DFT results

At the r2SCAN+rVV10 level, a shorted capacitor of tetragonal (P4mm) BaTiO3 (001) between TiC(001) electrodes (16 cation planes thick, ending in TiO2 below and BaO above, rock-salt TiC strained to fit the film, abrupt single-domain model, polarized away from the top interface, planes counted from the interface that the polarization points away from) (remark: not checked against measurements; the electrode is strained by up to 8.2%) shows a polar cation–anion off-centring along the film normal in cation layer 13 of 0.11 Å, a polar cation–anion off-centring along the film normal in cation layer 14 of 0.11 Å, a polar cation–anion off-centring along the film normal in cation layer 15 of 0.13 Å and a polar cation–anion off-centring along the film normal in cation layer 16 of 0.01 Å.

According to r2SCAN+rVV10, a shorted capacitor of tetragonal (P4mm) BaTiO3 (001) between Ni-ended NiAl(001) electrodes (16 cation planes thick, ending in TiO2 below and BaO above, CsCl-type NiAl strained to fit the film, abrupt single-domain model, polarized toward the top interface, reached by spontaneous reversal from the opposite polarity, planes counted from the interface that the polarization points away from) (remark: not checked against measurements) has a polar cation–anion off-centring along the film normal in cation layer 13 of 0.14 Å, a polar cation–anion off-centring along the film normal in cation layer 14 of 0.12 Å, a polar cation–anion off-centring along the film normal in cation layer 15 of 0.14 Å and a polar cation–anion off-centring along the film normal in cation layer 16 of 0.11 Å.

According to r2SCAN+rVV10, a metal–ferroelectric–metal stack (P4mm BaTiO$_3$ (001) film, RhAl (001) electrodes with Rh termination, short-circuited) (17-cation-layer film, BaO termination, CsCl-structured RhAl strained to the film lattice, abrupt monodomain model, polarization pointing from the first layer to the last) (remark: not checked against measurements; the electrode is strained by up to 5.7%) has a polar cation–anion off-centring along the film normal in cation layer 13 of 0.13 Å, a polar cation–anion off-centring along the film normal in cation layer 14 of 0.14 Å, a polar cation–anion off-centring along the film normal in cation layer 15 of 0.13 Å, a polar cation–anion off-centring along the film normal in cation layer 16 of 0.14 Å and a polar cation–anion off-centring along the film normal in cation layer 17 of 0.13 Å.

According to r2SCAN+rVV10, a shorted capacitor of tetragonal (P4mm) BaTiO3 (001) between Al(001) electrodes (16 cation planes thick, ending in TiO2 below and BaO above, fcc Al strained to fit the film, abrupt single-domain model, polarized toward the top interface, polarity named as it started, planes counted from the interface that the polarization points away from) (remark: not checked against measurements; the film lost most of its polarization as it relaxed; an electrode reconstructed) has a polar cation–anion off-centring along the film normal in cation layer 13 of -0.16 Å, a polar cation–anion off-centring along the film normal in cation layer 14 of -0.17 Å, a polar cation–anion off-centring along the film normal in cation layer 15 of -0.20 Å and a polar cation–anion off-centring along the film normal in cation layer 16 of -0.53 Å.

At the r2SCAN+rVV10 level, a shorted capacitor of tetragonal (P4mm) BaTiO3 (001) between SrO-ended SrRuO3(001) electrodes (17 cation planes thick, ending in TiO2, at -0.6% biaxial strain, cubic perovskite SrRuO3 strained to fit the film, abrupt single-domain model, planes counted from the interface that the polarization points away from) (remark: not checked against measurements) shows a polar cation–anion off-centring along the film normal in cation layer 13 of 0.11 Å, a polar cation–anion off-centring along the film normal in cation layer 14 of 0.09 Å, a polar cation–anion off-centring along the film normal in cation layer 15 of 0.10 Å, a polar cation–anion off-centring along the film normal in cation layer 16 of 0.09 Å and a polar cation–anion off-centring along the film normal in cation layer 17 of 0.07 Å.

According to r2SCAN+rVV10, a T-phase (P4mm) PbTiO$_3$ (001) layer between two grounded Pd (001) contacts (17 cation planes thick, ending in TiO2, fcc Pd strained to fit the film, abrupt single-domain model, planes counted from the interface that the polarization points away from) (remark: not checked against measurements) has a polar cation–anion off-centring along the film normal in cation layer 13 of 0.28 Å, a polar cation–anion off-centring along the film normal in cation layer 14 of 0.35 Å, a polar cation–anion off-centring along the film normal in cation layer 15 of 0.28 Å, a polar cation–anion off-centring along the film normal in cation layer 16 of 0.33 Å and a polar cation–anion off-centring along the film normal in cation layer 17 of 0.29 Å.

According to r2SCAN+rVV10, a P4mm BaTiO$_3$(001) slab between two SrO-terminated SrMoO$_3$(001) electrodes held at the same potential (17 cation planes thick, ending in TiO2, cubic perovskite SrMoO3 strained to fit the film, abrupt single-domain model, planes counted from the interface that the polarization points away from) (remark: not checked against measurements) has a polar cation–anion off-centring along the film normal in cation layer 13 of 0.09 Å, a polar cation–anion off-centring along the film normal in cation layer 14 of 0.06 Å, a polar cation–anion off-centring along the film normal in cation layer 15 of 0.06 Å, a polar cation–anion off-centring along the film normal in cation layer 16 of 0.03 Å and a polar cation–anion off-centring along the film normal in cation layer 17 of -0.01 Å.

At the r2SCAN+rVV10 level, a shorted capacitor of tetragonal (P4mm) PbTiO3 (001) between SrO-ended SrMoO3(001) electrodes (17 cation planes thick, ending in TiO2, cubic perovskite SrMoO3 strained to fit the film, abrupt single-domain model, planes counted from the interface that the polarization points away from) (remark: not checked against measurements) shows a polar cation–anion off-centring along the film normal in cation layer 13 of 0.22 Å, a polar cation–anion off-centring along the film normal in cation layer 14 of 0.24 Å, a polar cation–anion off-centring along the film normal in cation layer 15 of 0.16 Å, a polar cation–anion off-centring along the film normal in cation layer 16 of 0.16 Å and a polar cation–anion off-centring along the film normal in cation layer 17 of 0.06 Å.

According to r2SCAN+rVV10, a T-phase (P4mm) BaTiO$_3$ (001) layer between two grounded Ir (001) contacts (16 cation planes thick, ending in TiO2 below and BaO above, fcc Ir strained to fit the film, abrupt single-domain model, polarized toward the top interface, planes counted from the interface that the polarization points away from) (remark: not checked against measurements) has a polar cation–anion off-centring along the film normal in cation layer 13 of 0.16 Å, a polar cation–anion off-centring along the film normal in cation layer 14 of 0.16 Å, a polar cation–anion off-centring along the film normal in cation layer 15 of 0.15 Å and a polar cation–anion off-centring along the film normal in cation layer 16 of 0.19 Å.

At the r2SCAN+rVV10 level, a T-phase (P4mm) PbTiO$_3$ (001) layer between two grounded Pt (001) contacts (17 cation planes thick, ending in PbO, fcc Pt strained to fit the film, abrupt single-domain model, with Sr in place of all the outermost cations at its top interface, polarized away from the top interface, planes counted from the interface that the polarization points away from) (remark: not checked against measurements) shows a polar cation–anion off-centring along the film normal in cation layer 13 of 0.41 Å, a polar cation–anion off-centring along the film normal in cation layer 14 of 0.31 Å, a polar cation–anion off-centring along the film normal in cation layer 15 of 0.42 Å, a polar cation–anion off-centring along the film normal in cation layer 16 of 0.31 Å and a polar cation–anion off-centring along the film normal in cation layer 17 of 0.43 Å.

According to r2SCAN+rVV10, a metal–ferroelectric–metal stack (P4mm BaTiO$_3$ (001) film, RuAl (001) electrodes with Ru termination, short-circuited) (17-cation-layer film, BaO termination, CsCl-structured RuAl strained to the film lattice, abrupt monodomain model, polarization pointing from the first layer to the last) (remark: not checked against measurements; the electrode is strained by up to 5.9%) has a polar cation–anion off-centring along the film normal in cation layer 13 of 0.10 Å, a polar cation–anion off-centring along the film normal in cation layer 14 of 0.12 Å, a polar cation–anion off-centring along the film normal in cation layer 15 of 0.09 Å, a polar cation–anion off-centring along the film normal in cation layer 16 of 0.12 Å and a polar cation–anion off-centring along the film normal in cation layer 17 of -0.04 Å.

At the r2SCAN+rVV10 level, a (001)-oriented ferroelectric BaTiO$_3$ film (P4mm) sandwiched between short-circuited TiN(001) electrodes (16 cation planes thick, ending in TiO2 below and BaO above, rock-salt TiN strained to fit the film, abrupt single-domain model, polarized toward the top interface, planes counted from the interface that the polarization points away from) (remark: not checked against measurements; the electrode is strained by up to 6.1%) shows a polar cation–anion off-centring along the film normal in cation layer 13 of 0.11 Å, a polar cation–anion off-centring along the film normal in cation layer 14 of 0.08 Å, a polar cation–anion off-centring along the film normal in cation layer 15 of 0.10 Å and a polar cation–anion off-centring along the film normal in cation layer 16 of 0.01 Å.

According to r2SCAN+rVV10, a P4mm PbTiO$_3$(001) slab between two RuO$_2$-terminated SrRuO$_3$(001) electrodes held at the same potential (17 cation planes thick, ending in PbO, cubic perovskite SrRuO3 strained to fit the film, abrupt single-domain model, with Sr in place of all the outermost cations at its top interface, polarized away from the top interface, planes counted from the interface that the polarization points away from) (remark: not checked against measurements) has a polar cation–anion off-centring along the film normal in cation layer 13 of 0.23 Å, a polar cation–anion off-centring along the film normal in cation layer 14 of 0.20 Å, a polar cation–anion off-centring along the film normal in cation layer 15 of 0.23 Å, a polar cation–anion off-centring along the film normal in cation layer 16 of 0.19 Å and a polar cation–anion off-centring along the film normal in cation layer 17 of 0.24 Å.

At the r2SCAN+rVV10 level, a metal–ferroelectric–metal stack (P4mm BaTiO$_3$ (001) film, IrAl (001) electrodes with Ir termination, short-circuited) (16 cation planes thick, ending in TiO2 below and BaO above, CsCl-type IrAl strained to fit the film, abrupt single-domain model, polarized away from the top interface, planes counted from the interface that the polarization points away from) (remark: not checked against measurements; the electrode is strained by up to 6.2%) shows a polar cation–anion off-centring along the film normal in cation layer 13 of 0.10 Å, a polar cation–anion off-centring along the film normal in cation layer 14 of 0.11 Å, a polar cation–anion off-centring along the film normal in cation layer 15 of 0.07 Å and a polar cation–anion off-centring along the film normal in cation layer 16 of 0.14 Å.

According to r2SCAN+rVV10, a metal–ferroelectric–metal stack (P4mm PbTiO$_3$ (001) film, RuAl (001) electrodes with Ru termination, short-circuited) (17-cation-layer film, TiO$_2$ termination, CsCl-structured RuAl strained to the film lattice, abrupt monodomain model, polarization pointing from the first layer to the last) (remark: not checked against measurements; the electrode is strained by up to 8.0%) has a polar cation–anion off-centring along the film normal in cation layer 13 of 0.29 Å, a polar cation–anion off-centring along the film normal in cation layer 14 of 0.37 Å, a polar cation–anion off-centring along the film normal in cation layer 15 of 0.27 Å, a polar cation–anion off-centring along the film normal in cation layer 16 of 0.33 Å and a polar cation–anion off-centring along the film normal in cation layer 17 of 0.25 Å.

At the r2SCAN+rVV10 level, a T-phase (P4mm) PbZr$_{0.5}$Ti$_{0.5}$O$_3$ (001) layer between two grounded Pt (001) contacts (17 cation planes thick, ending in (Zr,Ti)O2, ordered alloy, fcc Pt strained to fit the film, abrupt single-domain model, planes counted from the interface that the polarization points away from) (remark: not checked against measurements) shows a polar cation–anion off-centring along the film normal in cation layer 13 of 0.35 Å, a polar cation–anion off-centring along the film normal in cation layer 14 of 0.46 Å, a polar cation–anion off-centring along the film normal in cation layer 15 of 0.35 Å, a polar cation–anion off-centring along the film normal in cation layer 16 of 0.41 Å and a polar cation–anion off-centring along the film normal in cation layer 17 of 0.44 Å.

According to r2SCAN+rVV10, a T-phase (P4mm) BaTiO$_3$ (001) layer between two grounded Pt (001) contacts (17 cation planes thick, ending in BaO, at -3% biaxial strain, fcc Pt strained to fit the film, single domain, planes counted from the interface that the polarization points away from) (remark: not checked against measurements; an interface reacted) has a polar cation–anion off-centring along the film normal in cation layer 13 of 0.26 Å, a polar cation–anion off-centring along the film normal in cation layer 14 of 0.25 Å, a polar cation–anion off-centring along the film normal in cation layer 15 of 0.27 Å, a polar cation–anion off-centring along the film normal in cation layer 16 of 0.24 Å and a polar cation–anion off-centring along the film normal in cation layer 17 of 0.34 Å.